DFT results

compound  symmetry  system  method  remark  result
cubic GaAs  -  Co interstitial defect (Co_{i}), charge +1, spin 1, about Td symmetry, nucleus: As with 4 Ga at 2.47 to 2.49 Å and 1 Co at 2.83 Å, 2.83 Å from the atom with the most spin, mean of 6 alike  DD-PBE0 on HSE06 geometries  -  quadrupole coupling eQVzz/h of ⁷⁵As 36.7 MHz; net spin on the atom (in its Voronoi cell) 0.008 electrons
bulk ScF3  Pm-3m  etch reaction ScF3(s) + H2O(g) → ScF2(OH)(g) + HF(g)  RPBE//r²SCAN+rVV10  only r2SCAN+rVV10 has a lab check's verdict  overall reaction energy per atom removed 3.10 eV